First-principles data

## C5 Si3 Ti3 (space group Cm)
DFT (PBEsol) results
formation energy: -0.09 eV/atom